Simulation summary

polar orthorhombic (Pca21) Hf0.5Zr0.5O2 with Ta on 12.5% of the cation sites and N on 6.25% of the anion sites, stress-free, one quasi-random Hf14Zr14Ta4O60N4 cell / DFT (LDA) (remark: not checked against measurements) / ε_∞ (mean) 5.72